DFT results

| compound | theory | remark | n-type SBH [eV] | p-type SBH [eV] |
|---|---|---|---|---|
| tetragonal MoO2(100)/orthorhombic SrSi6N8(010) | r2SCAN+rVV10 with HSE06 band edges | this method failed a lab check: a barrier's change between two metals on one substrate | 2.04 | 2.41 |